- Sc2BaSb [Cmcm, No. 63]: r2SCAN+rVV10 (remark: the magnetic order is undecided) net magnetic moment μ 0.20 μ_B/atom
- Pt3U [R-3m, No. 166]: r2SCAN meta-GGA net magnetic moment μ 0.53 μ_B/atom